Sc8Si3Te4Se (R-3m)
functional: BEEF-vdW
D(E) averaged from about 0.4 eV below to about 0.4 eV above E_F: 0.365 states/eV per atom

TiMo2S6 (Cm), V substituting for Mo (site 2 of 2), 1 in 6
functional: r²SCAN
D(E) averaged from about 0.4 eV below to about 0.4 eV above E_F: 0.347 states/eV per atom
DOS spin polarization near E_F: 5.76 %
M_tot per cell: 1.11 Bohr magnetons
largest atomic spin magnetic moment: 0.791 Bohr magnetons